DFT results

Pb3AsI3 (P2_1/m, No. 11) by hybrid DFT (HSE06) -> calculated band gap 0.93 eV
ZnCo2Zr3 (P4/mmm, No. 123) by derived from VASP (r2SCAN) and from the RPA on formation and cohesion (on r2SCAN's orbitals) -> abs(ΔEf(RPA) − ΔEf(DFT)) 0.092 eV per atom
AlAsO4 (I-4) by r2SCAN+rVV10 -> volumetric mass density 2.92 g cm⁻³, decomposition energy (negative if stable) 62 meV/atom, atomisation energy per atom 5.21 eV per atom [experiment: AlAsO4 (trigonal, P3121): density 3.36 g/cm³ (293 K, X-ray density)]
Pt3NaO6 (Cmmm, No. 65) by DFT (r2SCAN) -> ΔEf -0.86 eV per atom
Ta4Ra4O11 (P4/mmm, No. 123) by DFT (r2SCAN) -> ΔEf -2.84 eV per atom
gamma-CuI by DFT (r2SCAN) -> volumetric mass density 5.79 g cm⁻³, decomposition energy (negative if stable) 22 meV/atom, atomisation energy per atom 2.77 eV per atom [experiment: density 5.67 g/cm³ (marshite), cohesive energy 2.66 eV per atom (heats of formation)]
double perovskite NbInBa2O6 by DFT (r2SCAN) -> total magnetic moment per atom 0.00 μB/atom
AlBaSi5O2N7 (P1, No. 1) by hybrid DFT (HSE06) -> calculated band gap 5.27 eV
CrAlF6 (Fm-3m, No. 225) by PET-OMat corrected by r2SCAN, by classical dynamics -> mean coefficient of linear thermal expansion between 300 and 800 K 20.2 ppm/K
Ni2O5P (Pnma, No. 62) by DFT (r2SCAN) -> ΔEf -1.70 eV per atom
Ga3K (I-4m2, No. 119) by DFT (r2SCAN) -> ΔEf -0.23 eV per atom
Gd3NCl6 (P-1, No. 2) by r2SCAN+rVV10 -> volumetric mass density 4.89 g cm⁻³, decomposition energy (negative if stable) 3 meV/atom, atomisation energy per atom 5.12 eV per atom